Calculated properties

formula; space group; theory; result
LaMg2Au4Al; R-3m; DFT-r2SCAN; "5d orbital population per La atom (occupied states) 2.3; normalized first moment of the occupied La 5d projected density of states about EF -2.19 eV; 4f orbital population per La atom (occupied states) 0.2; normalized first moment of the occupied La 4f projected density of states about EF -2.27 eV; 5d orbital population per Au atom (occupied states) 9.7; normalized first moment of the occupied Au 5d projected density of states about EF -5.17 eV"
Pd5AgTe; P4/mmm; DFT-r2SCAN; "4d orbital population per Pd atom (occupied states) 9.4; normalized first moment of the occupied Pd 4d projected density of states about EF -2.51 eV; 4d orbital population per Ag atom (occupied states) 9.8; normalized first moment of the occupied Ag 4d projected density of states about EF -4.00 eV; 5s orbital population per Te atom (occupied states) 1.7; normalized first moment of the occupied Te 5s projected density of states about EF -12.79 eV"
Ca4LaGa5; P4/mmm; DFT-r2SCAN; "4p orbital population per Ga atom (occupied states) 2.5; normalized first moment of the occupied Ga 4p projected density of states about EF -1.45 eV"
AgAl5Te8; C2; r²SCAN+rVV10; "4d orbital population per Ag atom (occupied states) 9.9; silver 4d band centre (filled states only, valence band top at zero) -3.59 eV; 3p orbital population per Al atom (occupied states) 1.8; 5s orbital population per Te atom (occupied states) 1.7; tellurium 5s band centre (filled states only, valence band top at zero) -11.21 eV; 5p orbital population per Te atom (occupied states) 4.4"
TlCeCr2O8; C2/m; r²SCAN+U; "4f orbital population per Ce atom (occupied states) 1.2; cerium 4f band centre (filled states only, valence band top at zero) -0.29 eV; 3d orbital population per Cr atom (occupied states) 3.9; chromium 3d band centre (filled states only, valence band top at zero) -6.14 eV; 2p orbital population per O atom (occupied states) 4.6; oxygen 2p band centre (filled states only, valence band top at zero) -4.56 eV"
Mn3FeAs2; Ibam; DFT-r2SCAN; "3d orbital population per Mn atom (occupied states) 5.6; normalized first moment of the occupied Mn 3d projected density of states about EF -3.28 eV; 3d orbital population per Fe atom (occupied states) 6.8; normalized first moment of the occupied Fe 3d projected density of states about EF -2.61 eV; 4s orbital population per As atom (occupied states) 1.7; normalized first moment of the occupied As 4s projected density of states about EF -12.27 eV"
Sr2AgIn3Ga4; P-4m2; DFT-r2SCAN; "4s orbital population per Ga atom (occupied states) 1.2; normalized first moment of the occupied Ga 4s projected density of states about EF -6.32 eV; 4p orbital population per Ga atom (occupied states) 2.4; normalized first moment of the occupied Ga 4p projected density of states about EF -2.81 eV"
Ba3Pd4In7; C2/m; DFT-r2SCAN; "5p orbital population per Ba atom (occupied states) 5.9; normalized first moment of the occupied Ba 5p projected density of states about EF -13.52 eV; 4d orbital population per Pd atom (occupied states) 9.4; normalized first moment of the occupied Pd 4d projected density of states about EF -2.80 eV; 5s orbital population per In atom (occupied states) 1.3; normalized first moment of the occupied In 5s projected density of states about EF -5.27 eV"
Cs5PdAs2; P63/mmc; r²SCAN+rVV10; "5p orbital population per Cs atom (occupied states) 5.9; normalized first moment of the occupied Cs 5p projected density of states about EF -10.21 eV; 4d orbital population per Pd atom (occupied states) 9.4; normalized first moment of the occupied Pd 4d projected density of states about EF -2.20 eV; 4s orbital population per As atom (occupied states) 1.8; normalized first moment of the occupied As 4s projected density of states about EF -9.49 eV"
MnTi2O5; C2/c; r²SCAN+U; "3d orbital population per Mn atom (occupied states) 5.1; manganese 3d band centre (filled states only, valence band top at zero) -2.55 eV; 3d orbital population per Ti atom (occupied states) 1.9; titanium 3d band centre (filled states only, valence band top at zero) -4.70 eV; 2p orbital population per O atom (occupied states) 5.0; oxygen 2p band centre (filled states only, valence band top at zero) -4.00 eV"
CH3N5; P212121; r²SCAN+rVV10; "2p orbital population per C atom (occupied states) 2.0; carbon 2p band centre (filled states only, valence band top at zero) -6.67 eV; 1s orbital population per H atom (occupied states) 0.5; hydrogen 1s band centre (filled states only, valence band top at zero) -8.17 eV; 2p orbital population per N atom (occupied states) 3.6; nitrogen 2p band centre (filled states only, valence band top at zero) -4.92 eV"
K3GeF7; P4/mbm; DFT-r2SCAN; "3p orbital population per K atom (occupied states) 6.0; potassium 3p band centre (filled states only, valence band top at zero) -10.46 eV; 4s orbital population per Ge atom (occupied states) 0.5; germanium 4s band centre (filled states only, valence band top at zero) -7.78 eV; 4p orbital population per Ge atom (occupied states) 0.7; germanium 4p band centre (filled states only, valence band top at zero) -5.10 eV"
Rb2AgNbTe4; Fddd; r²SCAN+rVV10; "4p orbital population per Rb atom (occupied states) 6.0; rubidium 4p band centre (filled states only, valence band top at zero) -11.14 eV; 4d orbital population per Ag atom (occupied states) 9.8; silver 4d band centre (filled states only, valence band top at zero) -4.09 eV; 4d orbital population per Nb atom (occupied states) 4.2; niobium 4d band centre (filled states only, valence band top at zero) -2.12 eV"
C14H14Cu2I2N4; C2/c; r²SCAN+rVV10; "1s orbital population per H atom (occupied states) 0.7; hydrogen 1s band centre (filled states only, valence band top at zero) -6.93 eV; 5p orbital population per I atom (occupied states) 5.6; iodine 5p band centre (filled states only, valence band top at zero) -2.32 eV"
CuAlSe2; R3m; DFT-r2SCAN; "3d orbital population per Cu atom (occupied states) 9.8; normalized first moment of the occupied Cu 3d projected density of states about EF -2.38 eV; 3p orbital population per Al atom (occupied states) 1.6; 4p orbital population per Se atom (occupied states) 4.7; normalized first moment of the occupied Se 4p projected density of states about EF -4.84 eV"
CsRb2LuTe3; C2/m; r²SCAN+rVV10; "5p orbital population per Cs atom (occupied states) 6.0; cesium 5p band centre (filled states only, valence band top at zero) -7.92 eV; 4p orbital population per Rb atom (occupied states) 6.0; rubidium 4p band centre (filled states only, valence band top at zero) -10.91 eV; 5d orbital population per Lu atom (occupied states) 1.9; 4f orbital population per Lu atom (occupied states) 14"